Computed values

| compound | space group | system | method | remark | result | experiment |
|---|---|---|---|---|---|---|
| strontium zinc oxide | R-3m | - | MACE-MPA-0 (machine-learned potential) | without LO-TO splitting | highest phonon wavenumber at q = 0 (without LO–TO splitting) 726 1/cm | - |
| CdSnSTe | R3m | - | r2SCAN meta-GGA | - | ΔHf -0.4 eV/atom | - |
| Sc-Nb-Mn-Fe compound ScNbMnFe | P-43m | - | MACE-MPA-0 (machine-learned potential) | - | ΔHf -0.1 eV/atom | - |
| Pt-Al compound Pt5Al | P4/mmm | - | DFT (PBEsol) | - | V/N 15 Å³ per atom | - |
| Cd-Mn-Pd compound Cd4MnPd5 | P4/mmm | ferromagnetic configuration | DFT (PBEsol) | - | a-axis lattice constant 2.997 angstrom; cell length c 17.88 angstrom; ρ 10.73 g/cm³; average nearest-neighbor distance 2.752 angstrom | - |
| HfTi2PdNi3Sb4 | Pm | - | HSE06 hybrid DFT | - | V/N 18 Å³ per atom | - |
| Pb4SnSe2Te3 | R-3m | - | r2SCAN meta-GGA | - | V/N 32 Å³ per atom | - |
| silica | P21/c | -2.25% biaxial strain parallel to (100), zero out-of-plane strain | HSE06 hybrid DFT | - | electron effective mass m* 0.56 m_e | SiO2 (amorphous): electron mass = 0.5 m_e (film, tunnelling effective mass, thermally grown thin oxide, Fowler-Nordheim tunnelling) |